{"formula": "GeSc2Te", "sg": "P63/mmc, no. 194", "xc": "HISS", "volume per atom [Å3/atom]": 23.3}
{"formula": "CrMn2Ni", "sg": "P4/mmm", "xc": "PET-OMat-S (machine-learned potential)", "volume per atom [Å3/atom]": 12.2}
{"formula": "InGaSSe2", "sg": "Cc", "xc": "N12", "direction-averaged optical dielectric constant": 5.271, "long-wavelength index of refraction (isotropic average)": 2.296}
{"formula": "InSSeTi", "sg": "R3m, no. 160", "xc": "optB88-vdW", "remark": "doubtful: it includes the strain energy of another functional's geometry", "ΔH_f [eV per atom]": -1.05}
{"formula": "NbSc4Te4", "sg": "C2/m, no. 12", "xc": "DFT-LDA", "remark": "doubtful: it includes the strain energy of another functional's geometry", "ΔH_f [eV per atom]": -0.87}
{"formula": "CdGeLi2S2Se2", "sg": "C2, no. 5", "xc": "MS-PBEl", "remark": "doubtful", "hole conductivity effective mass (directional harmonic mean) [m_0]": 0.614}
{"formula": "CaMg2Pt3", "sg": "P4/mmm, no. 123", "xc": "DFT (PBEsol)", "ΔH_f [eV per atom]": -0.77}
{"formula": "RuPt3", "sg": "Pmmm", "xc": "DFT-LDA", "remark": "doubtful", "mean Fermi speed [10⁵ m/s]": 3.516}